First-principles data

- CsCl-type TlI in Pm-3m, (110) surface, 11.9 Å film: DFT-LDA CBM depth below vacuum 4.04 eV; vs experiment: TlI (Cmcm): electron affinity 3 eV (p-type)